Computed values

VZrC₂ [P4/mmm, No. 123]; AM05; electronic density of states near the Fermi level (within about 0.2 eV) 0.464 states/eV per atom; average v_F 4.154 10⁵ m/s
TiCrN₂ [P4/mmm, No. 123], -3% uniaxial strain parallel to [001]; r²SCAN; electronic density of states near the Fermi level (within about 0.2 eV) 0.298 states/eV per atom; average v_F 6.098 10⁵ m/s; electron spin polarization in an energy window around E_F -16.94 %; highest spin moment of any atom 2.613 μB
AlCu₂Ir [P4/mmm, No. 123]; SCAN; electronic density of states near the Fermi level (within about 0.2 eV) 0.504 states/eV per atom; average v_F 4.544 10⁵ m/s
Y₂La [P6̄m2, No. 187]; PBE; electronic density of states near the Fermi level (within about 0.2 eV) 1.890 states/eV per atom